[harmonic transition-state theory on RPBE//rev-vdW-DF2] reaction Pt(CH3)3(Cp)* → Pt(CH3)2(Cp)* + CH3* on Si-terminated PtSi(011) (axes b < a < c) precovered with 5.7 Cl per nm², slab cell with a surface area of 1.58 nm² (remark: the surface itself rearranges; may be too fast, as any rise to the separated fragments isn't counted): log10 of the reactive sticking probability at 300 °C, assuming no blocking by the layer = -23.5
[r2SCAN+rVV10] S-substitutional Ni in freestanding ML 1T-SnS2 (remark: the same atoms are lower as another defect; such values missed their lab check): acceptor level (0/1-) above Ev = 2.02 eV, acceptor level (0/1-) below Ec = -0.07 eV, position of the 0/-1 defect transition level relative to E_vac = -5.09 eV
[LC-ωPBE-D3(BJ)/SMD//B3LYP-D4] the aqueous cleavage of the Sn-O bond of Sn(OH)3-OSn(OH)3 (a cluster model of SnO2) by water, 3 further explicit waters, in pure water, hydrolysis (remark: this method missed its lab check; the change with temperature is unreliable; the metal has fewer neighbors than in many solids, so may react far more easily than its film; the metal may hold too few waters; ωB97M-V's barriers on metals are below measured ones; forms with a further bridge, which can be much lower, were left out): log10 of the reaction rate per bond in 1/s from the Eyring equation for pure water at 80 °C = 5.6, log10 of the reaction rate per bond in 1/s from the Eyring equation for pure water at 160 °C = 6.8
[r²SCAN] ZrSi2 (zirconium silicide) (No. 63), S interstitial, stablest site, S sits on Si site and the ousted Si moves off-lattice, S surrounded by 3 Si and 4 Zr atoms, host Si shifted off lattice sites: d_min(S-Si) = 2.42 Å, d_min(S-Zr) = 2.66 Å, d(S–V_Si) with the vacancy at the nearest ideal Si site = 0.42 Å
[PBEsol on HSE06 geometries] rutile (TiO2), Pt dopant on a Ti site, charge +2, spin 1, about C1 symmetry, nucleus: O with 3 Ti at 1.92 to 1.99 Å, 2.77 Å from the atom with the most spin, mean of 2 alike: Fermi contact hyperfine coupling a_iso of ¹⁷O = -0.77 MHz, anisotropic part b of the ¹⁷O hyperfine interaction (A∥ = a_iso + 2b) = -1.85 MHz, net unpaired spin inside the atomic Voronoi polyhedron = 0.022 electrons
[r2SCAN+rVV10] amorphous SiO2 with 4.1 OH/nm², band of the bend of OH bonded to Hf and Si (the higher in wavenumber of 2 such; one mode per cell) at the reacting site before the step (O)2HfCl2* + H2O → (O)2HfCl(OH)* + HCl (earlier: HfCl4 binds at O-H and loses Cl as HCl, then the grafted group loses Cl as HCl to another O-H), 1.5 nm² per periodic cell (remark: one small patch, and a learned potential made the glass): participation of the named motion in the band = 73 %
[r²SCAN] ZrC (Fm-3m), in tension along [100], other stresses relaxed (remark: this method missed its lab check; in r2SCAN an instability sets in before the peak): theoretical tensile strength, taken at the first true-stress peak = 30.7 GPa, ratio of theoretical strength to Young's modulus (σth/E) = 0.072
[rev-vdW-DF2 on r2SCAN+rVV10 geometries] B/P co-doped amorphous silica (3 B and 2 P per 14 Si, Si28B6P4O75 supercell), reaction Si-O + CH3OH → Si-OCH3 + H-O of one molecule with one Si-O bond, a single typical 1.6 Å bond between the attacked Si (bound to 4 O) and the leaving O (bound to 2 Si, bond angle 138°) (remark: not checked against measurements; the glass is a bond-switching model): reactant complex energy with respect to the isolated molecule and the empty glass = 0.31 eV